Computed values

| Formula | Space group | System | Functional | Density of states N(E) averaged over approximately EF ± 0.2 eV [states/eV per atom] |
|---|---|---|---|---|
| ScTaCoSi2 | C2/m | at 8 GPa | r²SCAN | 0.592 |